r2SCAN ΔSCF on r2SCAN+rVV10 geometries gives a C atom (in C3H9Si; bonded to 3 H and Si; one of 3 alike) of the adsorbed product of the step SiMe3(NMe2) → SiMe3* + NMe2* on hydroxyl-free, siloxane-reconstructed α-quartz SiO2(0001) surface (surface coverage 0.70 nm⁻²) (remark: not checked against measurements; the product may have lower forms) a XPS chemical shift of C 1s with respect to C bonded to 3 H and one Si in gaseous (dimethylamino)trimethylsilane of -0.13 eV, an initial-state contribution to the C 1s core-level shift relative to C bonded to 3 H and Si in gas-phase SiMe3(NMe2) of 0.55 eV and an electronic relaxation component of the C 1s core-electron binding energy (CEBE) shift from C coordinated by 3 H and one Si in gas-phase N,N-dimethyltrimethylsilylamine of -0.68 eV.
r2SCAN ΔSCF on r2SCAN+rVV10 geometries gives a C atom (in C6H19N2Si, which has no bond to the surface; bonded to 3 H and N; C-N 1.49 Å; one of 3 alike) of reacted SiMe2(NMe2)2 (turned into C6H19N2Si (with H from the slab, with no bond to the surface)) on fully oxygen-covered TiN(111), with the O adatoms extending the N sublattice and a third of them carrying H (surface coverage 1.08 nm⁻²) (remark: not checked against measurements; an idealized termination; other products may be lower; the hole is probably overscreened in this small cell; a charge-transfer final state, so the main line may lie higher) a work-function-corrected C 1s BE shift (adsorbate-free surface Φ added) relative to C bonded to 3 H and N in gas-phase Me2Si(NMe2)2 of 0.04 eV.
PBEsol ΔSCF on r2SCAN+rVV10 geometries gives a C atom (in C4H10O2P; bonded to 2 H and 2 C; one of 2 alike) of reacted BuPO3H2 (split into C4H10O2P (on W) and OH (on W)) on bare W(110) slab (surface coverage 0.67 nm⁻²) (remark: not checked against measurements; other products may be lower) a core-level C 1s binding-energy shift (relative to C bonded to 2 H and 2 C in gaseous BuPO3H2, a mean over 2 such atoms, after adding the adsorbate-free surface's work function) of -1.35 eV.
HSE06 ΔSCF on r2SCAN+rVV10 geometries gives a C atom (bonded to O and Co; C-O 1.16 Å, C-Co 1.72 Å) of intact adsorbed dicobalt hexacarbonyl tert-butylacetylene on pristine am-InGaZnO4 surface (surface coverage 0.86 nm⁻²) (remark: not checked against measurements; one small patch, and a learned potential made the glass; less sure, as electrons probably drifted into a level that the hole pulls down) a core-level C 1s binding-energy shift (relative to C bonded to O and Co in gaseous CCTBA, a mean over 6 such atoms) of 0.13 eV.
PBEsol ΔSCF on r2SCAN+rVV10 geometries predicts that a C atom (bonded to 3 H and Al; one of 2 alike) of intact adsorbed AlMe2(OiPr) on 4H-SiC(0001), with one OH on each top Si atom (coverage 1.02 per nm²) (remark: not checked against measurements; an idealized termination) has a shift in C 1s binding energy from that of C bonded to 3 H and Al in dimethylaluminum isopropoxide (DMAI) vapor of -1.78 eV.
r2SCAN ΔSCF on r2SCAN+rVV10 geometries predicts that a C atom (in C9H24N3Zr; bonded to 3 H and N; one of 3 alike) of the adsorbed product of the step N-H* + Zr(NEtMe)4 → N-Zr(NEtMe)3* + HNEtMe on β-Si3N4(0001) with 6.0 NH2 and 6.0 NH per nm² (coverage 0.67 per nm²) (remark: not checked against measurements; the product may have lower forms) has a C 1s BE shift relative to the average over 4 C atoms with 3 H and one N neighbor in free Zr(NEtMe)4 molecules of -1.59 eV, an initial-state part of the C 1s shift (relative to C bonded to 3 H and N in gaseous Zr(NEtMe)4, a mean over 4 such atoms) of -0.81 eV and a final-state (screening) part of the C 1s shift (relative to C bonded to 3 H and N in gaseous Zr(NEtMe)4, a mean over 4 such atoms) of -0.78 eV.
RPBE ΔSCF on r2SCAN+rVV10 geometries predicts that a C atom (bonded to 3 H and O; one of 4 alike) of intact adsorbed Ti(OMe)4 on bare Mo(110) slab (surface coverage 0.89 nm⁻²) (remark: not checked against measurements) has a core-level C 1s binding-energy shift (relative to C bonded to 3 H and O in gaseous Ti(OMe)4, after adding the adsorbate-free surface's work function) of -1.19 eV.
r2SCAN ΔSCF on HSE06 geometries gives a C atom (bonded to 4 Si at 1.86 to 2.03 Å; 2.9 Å from the defect's centre; 1.0 Å into the 4H-SiC from the interface) at interstitial H (charge -1; 1.2 Å into the amorphous SiO2 from the interface) in a stack of SiO2 film on (1-100)-oriented 4H-SiC (remark: atoms' shifts narrowly missed their lab check; one small model of the interface; its carriers may lie in a trap of the stack's own; atoms move off their sites; the H stays a proton, with its electrons on the stack's own atoms) a C 1s CLS vs. the mean BE inside defect-free 4H-SiC of -0.64 eV.
PBEsol ΔSCF on r2SCAN+rVV10 geometries predicts that a C atom (in CH3Zn; bonded to 3 H and Zn) of reacted ZnMe2 (split into CH3Zn (on Ru) and CH3 (on Ru)) on (0001) face of ruthenium with 25% of its hcp hollows filled by oxygen in a 2×2 superstructure (surface coverage 0.99 nm⁻²) (remark: not checked against measurements; other products may be lower) has a ΔBE(C 1s) + Φ(adsorbate-free surface), relative to C coordinated to 3 H and one Zn in gaseous ZnMe2 of -1.41 eV.
HSE06 ΔSCF on r2SCAN+rVV10 geometries predicts that a C atom (bonded to H and 2 C; C-C 1.41 Å; one of 4 alike) of intact adsorbed aniline on AlN(0001) with 3/4 ML of F (1 ML = one per top-layer Al atom) (surface coverage 1.00 nm⁻²) (remark: not checked against measurements; the slab has an unscreened polarization field; a bond of the surface opens) has a C 1s BE shift vs. C bound to H and 2 C in aniline vapor, averaged over 4 such atoms of 1.29 eV.
PBEsol ΔSCF on r2SCAN+rVV10 geometries gives a C atom (bonded to H, O and 2 C) of intact adsorbed AlMe2(OiPr) on fluorinated m-HfO2(-111) at a coverage of 18.3 F atoms nm⁻² (surface coverage 0.76 nm⁻²) (remark: not checked against measurements; the surface is metastable, as it has a lower form; a bond of the surface opens) an EB(C 1s) − EB(C 1s of C bonded to H, O and 2 C in gaseous AlMe2(OiPr)) of 1.80 eV.
RPBE ΔSCF on r2SCAN+rVV10 geometries gives a C atom (in C6H14NSi; bonded to 3 H and C; one of 4 alike) of reacted SiH3(NiPr2) (split into C6H14NSi (on Rh) and 3 × H (on Rh)) on bare Rh(111) slab (surface coverage 1.01 nm⁻²) (remark: not checked against measurements; other products may be lower; the hole is probably overscreened in this small cell; a charge-transfer final state, so the main line may lie higher) an EB(C 1s) + Φ(adsorbate-free surface) − EB(C 1s, C bonded to 3 H and C in SiH3(NiPr2) gas) of -0.62 eV.
PBEsol ΔSCF on r2SCAN+rVV10 geometries predicts that a C atom (in C6H16N2Ti; bonded to 3 H and N; 2.2 Å above the adsorbate-free surface's top heavy atom) of the adsorbed product of the step O-H* + O-Ti(NEtMe)3* → (O)2Ti(NEtMe)2* + HNEtMe (earlier: Ti(NEtMe)4 binds at O-H and loses NEtMe as HNEtMe) on hydroxylated anatase TiO2(001) at a terminal OH coverage of 4.7 nm⁻² (surface coverage 0.78 nm⁻²) (remark: not checked against measurements; the real surface's full reconstruction is left out; the product may have lower forms) has a core-level C 1s binding-energy shift (relative to C bonded to 3 H and N in gaseous Ti(NEtMe)4, a mean over 4 such atoms) of -0.20 eV.
all-electron r2SCAN ΔSCF on r2SCAN+rVV10 geometries gives a C atom (bonded to 3 H and Ga) of gaseous methylgallium (GaMe) (molecule in isolation) (remark: its lab check passed, but lacked some of these elements) a XPS chemical shift of C 1s vs. C bonded to 4 H in CH4(g) of -1.56 eV.
r2SCAN ΔSCF on r2SCAN+rVV10 geometries predicts that a C atom (in CF; bonded to F, and to O and Zr of the surface) of reacted CF2 (split into CF (on O and Zr) and F (on Zr)) on clean monoclinic ZrO2(-111) surface (surface coverage 0.75 nm⁻²) (remark: not checked against measurements; other products may be lower; less sure, as electrons probably drifted into a level that the hole pulls down) has a XPS chemical shift of C 1s vs. C bonded to 2 F in CF2(g) of -4.82 eV and a C 1s core-level shift minus its initial-state part, relative to C bonded to 2 F in gas-phase CF2 of -3.25 eV.
PBEsol ΔSCF on r2SCAN geometries gives the La-C pair (La_Zr–C_O) in ordered Hf0.5Zr0.5O2 (Pc) (polar orthorhombic phase, Hf and Zr in alternate (001) planes, charge +1, on the O site with 2 Hf at 2.13 to 2.25 Å and 2 Zr at 2.13 to 2.26 Å, atom: C with 2 O at 1.50 to 1.52 Å, 2 Hf at 2.15 to 2.38 Å, 1 Zr at 2.47 Å and 1 La at 2.76 Å, part of the defect) (remark: such values missed their lab check) a C 1s binding energy minus that of carbon substituting for oxygen in charge state -2 of 5.37 eV.